{"compound": "rhombohedral Co2Pd3(10-11) surface", "space_group": "R-3m, rhombohedral", "system": "thickness t = 6.9 Å", "method": "DFT (PBEsol)", "density of states within about 0.2 eV of the Fermi energy [states/eV per atom]": 1.528, "spin polarization P close to the Fermi level [%]": -44.02, "maximum site-projected spin moment [μB]": 1.980}
{"compound": "cubic TaNiCuZn", "space_group": "F-43m, cubic", "system": "substitutional Al impurity at the Zn site, 1 out of 8", "method": "r2SCAN+rVV10", "density of states within about 0.4 eV of the Fermi energy [states/eV per atom]": 0.366}
{"compound": "FePt4Zn", "space_group": "P4/mmm", "method": "MACE-MPA-0 (machine-learned potential)", "ΔE_f [eV atom⁻¹]": -0.32}
{"compound": "monoclinic Hf2Se3", "space_group": "C2/c, monoclinic", "method": "HSE06 hybrid DFT", "remark": "doubtful: it includes the strain energy of another functional's geometry", "ΔE_f [eV atom⁻¹]": -1.35}
{"compound": "chalcopyrite CdSnSb2(110) surface", "system": "thickness t = 4.6 Å", "method": "DFT (PBEsol)", "CBM depth below vacuum [eV]": 4.26}
{"compound": "Nb3In", "space_group": "Pm-3n", "system": "Hf substituting for In, 1 in 8", "method": "r2SCAN+SOC", "density of states within about 0.4 eV of the Fermi energy [states/eV per atom]": 1.133}
{"compound": "monoclinic ordered Cd0.8Zn0.2Se0.2Te0.8", "space_group": "Cm, monoclinic", "method": "DFT (PBEsol)", "cell parameter a [Å]": 7.745, "b-axis length [Å]": 4.471, "lattice constant c [Å]": 18.49}
{"compound": "cubic MgCu2In(110) surface", "space_group": "Fm-3m, cubic", "system": "thickness t = 6.6 Å", "method": "DFT-LDA", "remark": "doubtful", "density of states within about 0.2 eV of the Fermi energy [states/eV per atom]": 0.402}
{"compound": "orthorhombic Ta6RhPt5", "space_group": "Immm, orthorhombic", "method": "PET-OMat-S (machine-learned potential)", "Voigt–Reuss–Hill shear modulus [GPa]": 112.7, "polycrystalline Young's modulus (Hill) [GPa]": 291.1, "Poisson's ratio ν_H in the Hill approximation": 0.291, "polycrystalline P-wave velocity [km s⁻¹]": 4.567, "polycrystalline transverse sound velocity [km s⁻¹]": 2.479, "Debye temperature from elastic constants [K]": 324.6}
{"compound": "Hf4TiN5", "space_group": "I4/m", "system": "(110) surface, 10.0 Å film", "method": "r2SCAN+D3(BJ)", "surface formation energy [J m-2]": 2.85}
{"compound": "tetragonal W4Rh5Zn(101) surface", "space_group": "P4/mmm, tetragonal", "system": "thickness t = 5.4 Å", "method": "HSEsol", "density of states within about 0.2 eV of the Fermi energy [states/eV per atom]": 0.707}
{"compound": "SrGd2O4", "space_group": "Fd-3m", "system": "neutral Gd-on-Sr antisite, 28-atom cell", "method": "DFT (PBEsol)", "remark": "doubtful", "net μ_spin per cell [μB]": 62.33, "maximum site-projected spin moment [μB]": 6.828}
{"compound": "tetragonal ordered Sr1.5Ca0.5Zn(110) surface", "space_group": "P4mm, tetragonal", "system": "thickness t = 5.4 Å", "method": "HSE06 hybrid DFT", "WF [eV]": 2.63}
{"compound": "VGaO3", "space_group": "Cmcm", "system": "(010) surface, 12.1 Å film", "method": "BEEF-vdW", "remark": "not the ground state", "WF [eV]": 3.95}
{"compound": "trigonal Sr3SSe2(11-20) surface", "space_group": "P-3m1, trigonal", "system": "thickness t = 10.8 Å", "method": "DFT (PBEsol)", "CBM depth below vacuum [eV]": 2.32}
{"compound": "triclinic Ti2CoIn", "space_group": "P-1, triclinic", "method": "r2SCAN meta-GGA", "cell parameter a [Å]": 3.094, "b-axis length [Å]": 6.457, "lattice constant c [Å]": 6.935, "crystallographic density D_x [g/cm³]": 6.701, "avg. NN distance r_NN [Å]": 2.450, "avg. distance from Co to its 9 NNs [Å]": 2.537}
{"compound": "LiScTi2O6", "space_group": "Pmc21", "system": "neutral Ti-on-Sc antisite, 40-atom cell", "method": "WC", "net μ_spin per cell [μB]": 1, "maximum site-projected spin moment [μB]": 0.584}
{"compound": "monoclinic Ta2W4Mo(010) surface", "space_group": "Cm, monoclinic", "system": "thickness t = 9.0 Å", "method": "r2SCAN meta-GGA", "WF [eV]": 4.70}
{"compound": "Sr2LaInTe4", "space_group": "P2/m", "system": "neutral In-on-Te antisite (next to 2 In, 1 La and 3 Sr), 32-atom cell", "method": "r2SCAN meta-GGA", "average outward breathing displacement of the defect's nearest neighbours [Å]": -0.066, "maximum host-atom displacement [Å]": 0.220}
{"compound": "scheelite SrWO4(101) surface", "system": "thickness t = 14.8 Å", "method": "vdW-DF-C09", "calculated direct gap E_g,dir [eV]": 4.596}
{"compound": "Al8Si", "space_group": "I4/mmm", "method": "r2SCAN-L", "calculated energy band gap [eV]": 0.00}
{"compound": "rhombohedral Ba2PrSbO6", "space_group": "R-3, rhombohedral", "system": "neutral Ba-on-Pr antisite defect, 40-atom host supercell", "method": "BEEF-vdW", "calculated maximum gap around the Fermi energy [eV]": 1.505, "calculated gap between the highest occupied and lowest unoccupied levels [eV]": 0.000}
{"compound": "trigonal ordered MoS0.5Te1.5", "space_group": "P3m1, trigonal", "system": "substitutional P impurity at the S site (site 2 of 2), 1 out of 6", "method": "r2SCAN+rVV10", "calculated gap between the highest occupied and lowest unoccupied levels [eV]": 0.000}
{"compound": "CaRuCuSi2", "space_group": "I-4m2", "system": "(100) surface, 8.0 Å film", "method": "r2SCAN meta-GGA", "surface formation energy [J m-2]": 1.54}
{"compound": "Sn4S6SeTe", "space_group": "R3m", "system": "neutral S vacancy (site 2 of 2), 24-atom cell, from the pure elements", "method": "r2SCAN meta-GGA", "formation energy E_f [eV]": 1.64}
{"compound": "monoclinic ordered Cs2PdTe1.5Se0.5", "space_group": "Pm, monoclinic", "method": "DFT (PBEsol)", "conduction-band effective mass [m_0]": 0.75}
{"compound": "tetragonal NaHgPS4", "space_group": "I-4, tetragonal", "method": "DFT (PBEsol)", "lowest optical phonon frequency at Γ (imaginary shown as negative) [1/cm]": 10.18}
{"compound": "orthorhombic K2AgAuC4", "space_group": "Pmmm, orthorhombic", "method": "rMS-RPBEl", "remark": "doubtful: it includes the strain energy of another functional's geometry", "formation energy referenced to the P42/mmc phases of KAgC2 and KAuC2 [meV per atom]": -0.350}
{"compound": "trigonal Ca2PbBr6", "space_group": "P-31m, trigonal", "method": "DFT (PBEsol)", "elastic stiffness coefficient c13 [GPa]": 21.93, "elastic stiffness coefficient c33 [GPa]": 31.14, "elastic stiffness coefficient c44 [GPa]": 13.60, "Poisson's ratio ν_H in the Hill approximation": 0.341, "polycrystalline P-wave velocity [km s⁻¹]": 3.038, "polycrystalline transverse sound velocity [km s⁻¹]": 1.494}
{"compound": "zinc-blende InP", "space_group": "F-43m", "system": "Ru substituting for In, 1 in 16", "method": "TM", "remark": "doubtful: it includes the strain energy of another functional's geometry", "substitution energy E_sub [eV]": 1.87}
{"compound": "cubic PtS2", "space_group": "Fd-3m, cubic", "method": "DFT-LDA", "remark": "doubtful: it includes the strain energy of another functional's geometry", "ΔE_f [eV atom⁻¹]": -0.50, "experiment": "PtS2 (P-3m1): formation enthalpy -26.4 kcal/mol (298 K)"}
{"compound": "trigonal LiMnIrO6(11-20) surface", "space_group": "P312, trigonal", "system": "thickness t = 7.5 Å", "method": "DFT (PBEsol)", "magnetic moment per atom [μB/atom]": 0.19}